First-principles data

Calculations on neutral S_Se (site 3 of 3) in Pt3TeS2Se3 (Cm, No. 8) (relative to the pure elements, supercell of 27 atoms) with DFT (r2SCAN) (remark: doubtful: it includes the strain energy of another functional's geometry) yield a defect formation energy of -0.05 eV.
Calculations on neutral V_Si (next to 2 Ge, 3 Mo, 3 Si and 2 Ta) in Ta2MoGe2Si4 (C2, No. 5) (relative to the pure elements, supercell of 27 atoms) with r2SCAN-L (remark: doubtful: it includes the strain energy of another functional's geometry) yield a defect formation energy of 0.92 eV.
Calculations on neutral Zn_Mg (site 3 of 3) in ordered Mg0.375Cd0.375Zn0.25O (Amm2, No. 38) (relative to the pure elements, supercell of 32 atoms) with WC (remark: doubtful: it includes the strain energy of another functional's geometry) yield a defect formation energy of 2.68 eV.
With DFT (r2SCAN), we obtain for neutral V_Pt in CaYPt2 (P4/mmm, No. 123) (relative to the pure elements, supercell of 32 atoms) (remark: doubtful) a defect formation energy of 1.89 eV.
With hybrid DFT (HSE06), we obtain for neutral V_Os in ThOsSi3 (I4mm, No. 107) (relative to the pure elements, supercell of 25 atoms) (remark: doubtful: it includes the strain energy of another functional's geometry) a defect formation energy of 3.41 eV.
Calculations on neutral V_N (next to 5 Ta) in Ta2MoN3 (Pmc2_1, No. 26) (relative to the pure elements, supercell of 24 atoms) with DFT (r2SCAN) yield a defect formation energy of 3.42 eV.
Calculations on neutral V_S (site 7 of 7) in ordered HfSnS3.5Se0.5 (Pm, No. 6) (relative to the pure elements, supercell of 24 atoms) with rVV10 yield a defect formation energy of 1.81 eV.
Calculations on neutral Se_S (site 5 of 5) in Pb5SnS5Se (Pm, No. 6) (relative to the pure elements, supercell of 24 atoms) with hybrid DFT (HSE06) (remark: doubtful: it includes the strain energy of another functional's geometry) yield a defect formation energy of -0.09 eV.
Calculations on neutral Ti_Ru (site 2 of 2) in TiRu3O8 (P2/m, No. 10) (relative to the pure elements, supercell of 48 atoms) with hybrid DFT (HSE06) (remark: doubtful: it includes the strain energy of another functional's geometry) yield a defect formation energy of -5.53 eV.
Calculations on neutral V_Nb (next to 4 Nb and 4 Ta) in Ta3Nb8 (C2/m, No. 12) (Ta-rich environment, 33 atoms per supercell) with DFT (r2SCAN) yield a defect formation energy of 3.02 eV.
With TM, we obtain for neutral V_Zn (site 2 of 3) in Pt2Cu3Zn3 (Pmmm, No. 47) (relative to the pure elements, supercell of 32 atoms) (remark: doubtful: it includes the strain energy of another functional's geometry) a defect formation energy of 1.53 eV.
With r2SCAN+SOC, we obtain for a neutral Al-on-La antisite in LaIrAl (Pnma) (24-atom cell, from the pure elements) (remark: doubtful: it includes the strain energy of another functional's geometry) a defect formation energy of 1.24 eV.
With r2SCAN+rVV10, we obtain for neutral Ga_As (site 1 of 4) in In4Ga3P3As4 (Cm, No. 8) (relative to the pure elements, supercell of 42 atoms) (remark: doubtful: it includes the strain energy of another functional's geometry) a defect formation energy of 2.14 eV.
Calculations on neutral V_Se in Pb7S5Se2 (P-1, No. 2) (relative to the pure elements, supercell of 28 atoms) with r2SCAN+SOC (remark: doubtful: it includes the strain energy of another functional's geometry) yield a defect formation energy of 2.04 eV.
With hybrid DFT (HSE06), we obtain for a neutral Ge-on-Fe antisite (next to 1 Co, 9 Fe and 4 Ge) in Fe4CoGe2 (R-3m) (28-atom cell, from the pure elements) (remark: doubtful: it includes the strain energy of another functional's geometry) a defect formation energy of 1.62 eV.
Calculations on neutral V_Zr in Hf3Zr3NbN8 (R-3m, No. 166) (relative to the pure elements, supercell of 30 atoms) with DFT-PBEsol yield a defect formation energy of 3.96 eV.